Simulation summary

Calculations on the aqueous-phase HCl attack that cleaves the Ge–O bond of the Ge-silicate model cluster GeF3-OSi(OH)3 (3 additional explicit water molecules, 1 M preassociated etchant, associative pathway) with ωB97M-V/SMD//B3LYP-D4 (remark: this method missed its lab check) yield a free energy of TS5 (Ge-O bond breaking) at 25 °C with respect to the separated reactants of -12.5 kJ/mol and a Gibbs free energy of the product complex relative to the separated reactants at 25 °C of -46.5 kJ/mol.